DFT results

CuSe (space group P4/nmm) by r2SCAN+D3(BJ) => N(E) within ~0.2 eV of E_F 0.667 states/eV per atom, average Fermi velocity 4.595 10⁵ m/s
TaTiC2 (space group P4/mmm), (110) face, 8.8 Å thick by DFT-PBE => N(E) within ~0.2 eV of E_F 0.244 states/eV per atom
PtCoAl (space group I4mm) by DFT (LDA) => N(E) within ~0.2 eV of E_F 0.985 states/eV per atom, average Fermi velocity 3.110 10⁵ m/s, largest on-site spin moment 0.000 Bohr magnetons
HfZr2Ti3N6 (space group C2/m), (100) surface, 9.3 Å film by optB88-vdW => N(E) within ~0.2 eV of E_F 0.385 states/eV per atom
ScRu, (110) film, about 9 Å thick by DFT-PBE (remark: doubtful: the average over energy may be far from the value at the Fermi level itself, and can even change the other way) => N(E) within ~0.2 eV of E_F 0.925 states/eV per atom
Al, (0001)-oriented film, t ≈ 7 Å, outermost Al atoms replaced with Co by DFT-PBEsol (remark: doubtful) => N(E) within ~0.2 eV of E_F 1.664 states/eV per atom, largest on-site spin moment 0.878 Bohr magnetons
ordered W0.5Mo0.5 (space group Cmmm) by DFT (LDA) => N(E) within ~0.2 eV of E_F 0.540 states/eV per atom, average Fermi velocity 7.847 10⁵ m/s
CoPt2Ni3 (space group C2/m), (100) face, 19.2 Å thick by DFT-PBE => N(E) within ~0.2 eV of E_F 1.361 states/eV per atom, spin polarisation of the electronic states near the Fermi level -69.28 %, largest on-site spin moment 1.966 Bohr magnetons
TaW (space group Cmme), (010) face, 4.6 Å thick by DFT-r2SCAN => N(E) within ~0.2 eV of E_F 1.234 states/eV per atom
GeSi3C3Sn (space group P3m1) by DFT-PBE => N(E) within ~0.2 eV of E_F 0.153 states/eV per atom
InVSe4 (space group P2/m) by PBE+D3(BJ) => N(E) within ~0.2 eV of E_F 0.551 states/eV per atom, spin polarisation of the electronic states near the Fermi level 29.82 %, largest on-site spin moment 0.614 Bohr magnetons
AgCuPdSn (space group Pmn21), (100) face, 6.8 Å thick by MS2 => N(E) within ~0.2 eV of E_F 0.513 states/eV per atom
CrB, (001)-oriented film, approximately 7 Å thick by DFT-PBEsol (remark: doubtful) => N(E) within ~0.2 eV of E_F 1.012 states/eV per atom
HfC, (001) film, about 14 Å thick, with Nb for the outermost Hf by DFT (LDA) => N(E) within ~0.2 eV of E_F 0.201 states/eV per atom
TiPdSi2 (space group P21/m), (010) surface, 7.0 Å film by DFT-PBEsol => N(E) within ~0.2 eV of E_F 0.596 states/eV per atom
Co2NiGe (space group Fm-3m) by DFT-PBE => N(E) within ~0.2 eV of E_F 1.078 states/eV per atom, average Fermi velocity 2.591 10⁵ m/s, spin polarisation of the electronic states near the Fermi level -57.48 %, largest on-site spin moment 1.173 Bohr magnetons